Computed values

formula	symmetry	functional	calculated smallest direct gap [eV]
thallium metavanadate (TlVO3)	#57	HSE06 hybrid DFT	4.08
LiMo2S4F	#164	HSE06 hybrid DFT	2.10